gas-phase ion-pair formation e⁻ + AlMe2(PH3) → AlMe(PH3)⁺ + CH3⁻ + e⁻ by PBE0-D3(BJ)//ωB97X-D3(BJ) (remark: not checked against measurements) → 0 K thermochemical limit for the reaction 8.85 eV
Pd-substituted C54-TiSi2(111) (Si-terminated, one Si → Pd, site depth 3.1 Å), a < b < c setting by r²SCAN+rVV10 on rescaled rev-vdW-DF2 geometries (remark: the same calculation in rev-vdW-DF2 missed its lab check on pure metals; the clean surface is partly reconstructed) → E_f(Pd_Si) with respect to solid Pd and Si 0.42 eV, segregation energy E_seg with respect to the same type of site at a depth of 4.4 Å (negative if this site is favoured) -0.32 eV
bare, unpassivated (110) RuAl, Nb atom (in Cl3Nb; bonded to 3 Cl, and to 2 Ru and 2 Al of the surface) of reacted NbCl5 (split into Cl3Nb (on Al and Ru) and 2 × Cl (on Al and Ru)), areal coverage of 1.00 per square nanometer by RPBE ΔSCF on r²SCAN+rVV10 geometries (remark: its lab check passed, but had no case like this; its calibration, in a metal, may not carry over; other products may be lower; less sure for a transition metal in a compound) → Nb 3d5/2 BE (vs. E_F, one-point calibration to experiment) 204.34 eV
•C≡Si_3 centre near the polar-face 4H-SiC/SiO2 interface, 0.8 Å into the 4H-SiC from interface 2, the C face, (000-1), of 4H-SiC against SiO2, total charge 0, reaction: C• + H2 → C-H + H by HISS (remark: one path at one site in one model; the H2 is bound to the site; the released atom ends up bonded, not free; a doubtful saddle; no saddle lies above both ends; the same calculation in HSE06 missed its lab check) → E_TS − E(DB⁰) − E(H2, gas) 1.13 eV
diamond cubic Si (space group Fd-3m), Al on Si's site, in its lowest form at each charge by HSE06 → diagonal component of the isotropic elastic dipole tensor, P_11 = P_22 = P_33 (charge state -1, E_F at VBM, positive for lattice expansion) 3.3 eV
zinc-blende GeSi (space group F-43m), Co on Ge's site, ordered model, charge -1, no free-carrier scattering, 1e20 defects/cm³ by r²SCAN + T-matrix and Boltzmann transport (remark: this method missed its lab check on dopants that give free carriers; rough, as its electronic state depends on the k-points; the real, disordered material conducts heat much less well; rough, as its distortion may be an artifact of one k-point) → lattice thermal conductivity at 300 K with a boundary scattering length of 20 nm 7.57 W/m-K, lattice thermal conductivity at 300 K with a boundary scattering length of 100 nm 14.6 W/m-K, lattice thermal conductivity at 300 K with a boundary scattering length of 1000 nm 22.0 W/m-K
cubic boron monophosphide, point defect C_i by DD-RSH-CAM (remark: a lower state may be missing; this method missed its lab check) → q_max (stable charge states) 1 e, lowest stable charge state q -1 e
c-[C(CHCH)CHCHCHCH]* + O* → c-[C(CHC)CHCHCHCH]* + OH* on Mo(110) by RPBE//rev-vdW-DF2 (remark: not checked against measurements) → reaction energy for separately adsorbed reactants and products 0.87 eV
amorphous In-Zn-O with In:Zn = 1:3, O atom (bonded to 2 In and 2 Zn at 2.07 to 2.15 Å), quenched structure 2, no defects by HSE06 on r²SCAN geometries (remark: such values missed their lab check; a learned potential made the glass) → ¹⁷O QCC (C_Q) 3.76 MHz
gaseous GaH3(SMe2), name: (dimethyl sulfide)trihydridogallium by ωB97X-D3(BJ) → Hirshfeld charge q(Ga) 0.17 e, Hirshfeld charge of each terminal hydrogen attached directly to the central gallium -0.15 e, Hirshfeld charge on the dimethyl sulfide ligand 0.30 e
GeSi3 (space group P-4m2), Ba on Ge's site, an ordered alloy by HSE06 (remark: this method missed its lab check) → E(−1/0) - E_VBM 0.54 eV, E_CBM - E(−1/0) 0.38 eV
complexation of aqueous [MoO2(O2)(H2O)2] by H2O2 to form [MoO(O2)2(H2O)2] with loss of H2O, ligand, in any protonation state: peroxide by ωB97M-V/SMD//B3LYP-D4 with 12 explicit outer waters plus a DLPNO-CCSD(T) correction found without them (remark: not checked against measurements, and ωB97M-V/SMD's mean absolute error on binding constants is 1.8 log units) → logarithmic equilibrium constant log K at 25 °C 6.7
the reaction Ru(EtCp)(dmpd)* → Ru(cyclo[C(CHCH3)CHCHCHCH])(dmpd)* + H* on Ru(0001) precovered with 7.5 O per nm², 1.59 nm² cell, dmpd: 2,4-dimethylpentadienyl by optB88-vdW//rev-vdW-DF2 (remark: the same calculation in rev-vdW-DF2 missed its lab check on clean surfaces' barriers; the barrier may be too high, as the path starts above the reactants' lowest state) → energy barrier for the surface reaction from the adsorbed initial state 0.99 eV, ΔΔE_TS (covered − clean, each vs. gas phase) 0.35 eV
a-InGaZnO4 obtained at a quenching rate of 270 K ps⁻¹, O atom (bonded to 3 In and 1 Zn at 1.96 to 2.34 Å), quenched structure 1, no defects by r2SCAN (remark: such values missed their lab check; a learned potential made the glass) → ¹⁷O QCC (C_Q) -3.48 MHz, quadrupole asymmetry parameter η 0.49
TiAl3 (space group I4/mmm), Fe on Ti's site, rich limits set by the pure elements or spontaneous vacancies, ignoring other compounds by r2SCAN (remark: not checked against measurements) → solution energy of Fe under Ti-rich conditions, relative to bulk Fe 1.49 eV, solution energy of Fe under Al-rich conditions, relative to bulk Fe -0.26 eV
SiH(CH3)2 on the (111) surface of nickel by rev-vdW-DF2 (remark: this method missed its lab check) → formation energy relative to CH4(g), SiH4(g) and H2(g) -1.08 eV
H-substituted SnO2 (P42/mnm, 1.04% of the O sublattice, dopant concentration 5.7×10²⁰ cm⁻³), periodic dopants in charge state q = 0, undoped lattice parameters from r2SCAN, w/o SOC by r2SCAN (remark: not checked against measurements) → change in VBM energy due to doping, with the host atom cores as reference -0.020 eV, retained spectral weight at the valence band maximum (VBM) 96 %, fraction of the valence band edge state on hydrogen 0.0 %, ΔE_CBM (doped minus undoped, host cores aligned) 0.107 eV, CBM spectral weight 96 %, H-projected weight of the conduction-band edge 1.1 %
AlN(0001), with NH2 on three in four of the top Al atoms and NH3 on the rest, reaction N-H* + Ru(EtCp)(dmpd) → N-Ru(dmpd)* + EtCpH (Ru(EtCp)(dmpd) = (2,4-dimethylpentadienyl)(ethylcyclopentadienyl)ruthenium), 1.00 nm² cell, gas at 10 Pa by transition-state theory on ωB97M-V//r²SCAN+rVV10 (remark: r2SCAN+rVV10 missed its lab check on sticking probabilities; crowded by its periodic images; the polar slab has an unscreened field; with estimated vibrations) → log10[k(250 °C)/s⁻¹] for the adsorbed precursor state reacting -22.3
aqueous reaction HOOCCOOH + Ti(OH)3(NHTi(OH)3) → Ti(OH)3(OC(O)(C(O)(OH))) + Ti(OH)3(NH2), pure water as a continuum only, non-dissociated solutes at 1 mol/L by r²SCAN-D4/SMD//B3LYP-D4 (remark: checked against only a few measurements) → G(products) − G(reactants) at 25 °C -80.3 kJ mol⁻¹
pristine (100) surface of TiN, reaction MoOF4 → MoOF3* + F* at a full inhibitor layer of aniline (bound by aniline → C6H6N* + ½ H2; 4.5 per nm²), surface cell area 1.78 nm², p = 10 Pa by transition-state theory on r²SCAN+rVV10 (remark: not checked against measurements; from a constrained structure, not a true saddle; other bonds change too; the adsorbed precursor is ionized, so this holds only at about one per cell; the inhibitors move aside, over an unknown barrier; the top may be a constrained point on the way into the layer; with estimated vibrations) → log10 of the site-normalized net reaction rate in s⁻¹ at 250 °C, with competing channels neglected -4.8, log10 of the site-normalized net reaction rate in s⁻¹ at 400 °C, with competing channels neglected -3.8, log10 of the site-normalized net reaction rate in s⁻¹ at 550 °C, with competing channels neglected -3.0
OH/4H-SiC(0001) (one adsorbate on each top Si) after OH → F substitution at 12.2 nm⁻², in-plane supercell area: 0.98 nm2 by r²SCAN+rVV10 (remark: a rebuilt layer, which a real surface needn't reach; from a provisional projection; on the hexagonally stacked one of this polytype's two terraces; the starting surface has a lower form) → mean F-Si ICOHP for added fluorine bonded to 1 Si -9.07 eV, average F–Si ICOBI of added F atoms coordinated to 1 Si 0.70
dizirconium silicide (space group #140), off-center N_Si by RPBE + defect scattering theory (remark: not checked against measurements) → orientationally averaged specific residual resistivity (dilute limit) 12.3 μΩ cm per at.%
Si–O bond cleavage in the silicon oxynitride cluster model Si(NH2)3-OSiH3 by OH⁻ in aqueous solution, 3 extra explicit H2O, [etchant] = 1 M, associative pathway by r²SCAN-D4/SMD//B3LYP-D4 (remark: this method missed its lab check) → overall free-energy barrier ΔG‡ (25 °C, largest climb from the reactants or any earlier minimum) 60.2 kJ mol⁻¹, log10 of the reaction rate per bond in 1/s from the Eyring equation at 25 °C with 1 M etchant 2.3
reaction cyclo[CH(SiCl)CHCHCHCH]* → cyclo[CH(Si)CHCHCHCH]* + Cl* on Ni/Si-terminated NiSi(010) (axes b < a < c) by r²SCAN+rVV10//rev-vdW-DF2 (remark: not checked against measurements) → reaction energy for separately adsorbed reactants and products 0.50 eV